## tetragonal ScNbSi2O8 in I-4m2
r2SCAN results
theoretical band gap: 3.35 eV

## trigonal Ta12InGa3SnC8 in P3m1
r2SCAN results
theoretical band gap: 0.00 eV

## triclinic Na26ScNb7O32 in P1
HSE06 results
theoretical band gap: 4.47 eV

## Cs2CaPt2 in Ibam
HSE06 results
theoretical band gap: 1.91 eV

## monoclinic BaMn15S16 in Cm
HSE06 results
theoretical band gap: 3.63 eV

## rhombohedral Ca4As2Se in R-3m
r2SCAN results
theoretical band gap: 1.96 eV

## orthorhombic Cr2O5 in Pnma
r2SCAN+U results
theoretical band gap: 0.00 eV

## orthorhombic Ba2PdO3 in Immm
G0W0 with spin-orbit coupling results
theoretical band gap: 1.70 eV